Q: What does RPBE//rev-vdW-DF2 give for RuCl2* + H* -> RuCl* + HCl* on Ru (0001) (remark: only an estimate, as no saddle converged)?
A: The activation barrier from the separately adsorbed reactants is 1.30 eV.

Q: What does rev-vdW-DF2 give for CH3CCHC(CH2)O* + O* -> CH3CCHC(CH)O* + OH* on Mo (321) (remark: this method missed its lab check)?
A: The activation barrier from the separately adsorbed reactants is 1.32 eV.